ωB97M-V/SMD//B3LYP-D4 predicts that the transition state in the aqueous oxidation of the Ge-Ge bond of GeH3-GeH3 (a cluster model of germanium) by H2O2 with NH3 (3 further explicit waters, etchant at 1 mol/L, its parts already together, one-step oxidation; at this point: 2 Ge-O bonds form, Ge-Ge breaks and O-O breaks) has a Wiberg bond index (WBI) for the Ge-Ge bond to the departing group of 0.72, an IAO charge on the central Ge atom of 0.35 e, a q_IAO(leaving Ge) of 0.37 e and a forming-bond Ge–O Wiberg index of 0.29.